DFT results

Ta on the Al site at the (101)[010] symmetric tilt grain boundary in θ-CuAl2, Al-site substitution, d = 2.4 Å from the GB plane, GB area per solute 0.92 nm²; r2SCAN meta-GGA (remark: not checked against measurements; a lower structure of the clean boundary exists); E_seg vs. substitutional solute in bulk CuAl2 (E_seg < 0: segregation favored) -0.06 eV
Cu substituting for Al at the coincidence interface of Al-terminated θ-CuAl2(001) with Ti(0001), one antisite atom per 1.08 nm², matched at 3:15 surface cells, rotated by 15°, Ti strained by 0.1% and -3.6%; DFT (PBEsol) (remark: not checked against measurements; an idealized interface, with no sites tried inside the Ti; the partner has distorted; the interface was relaxed in a higher electronic state); segregation energy at the most stable site, relative to a substitutional site in bulk CuAl2 (negative = favorable segregation) -0.29 eV